Calculated properties

zirconium niobium rhenium sulfide Zr2NbReS8 (Imm2) by r²SCAN → calculated band gap 0.00 eV
NaHCl2 (Pnnm) by GW (G0W0@PBEsol) → calculated band gap 8.29 eV